DFT results

We ran GGA-PBE on Al2Ga2ScLu3O12 (R3) (remark: doubtful) and found that its mean distance from Lu to its 6 nearest neighbours is 2.255 Å.

We ran GGA-PBEsol on C-type lutetium pyrosilicate and found that its mean distance from Lu to its 6 nearest neighbours is 2.216 Å.